DFT results

Q: What does r²SCAN+rVV10 give for SnGeSe2 (space group Pmc21)?
A: The energy per atom referenced to the P21/c atomic arrangement is 2.952 meV/atom.

Task: estimate the optPBE-vdW result for AlWO4 (space group Pmmm, No. 47) (remark: doubtful: it includes the strain energy of another functional's geometry).
Answer: energy per atom referenced to the P21/c atomic arrangement 96.51 meV/atom

Q: What does r²SCAN+rVV10 give for PdFeSe4 (space group R-3, No. 148) (remark: doubtful: it includes the strain energy of another functional's geometry)?
A: The energy per atom referenced to the P21/c atomic arrangement is 16.61 meV/atom.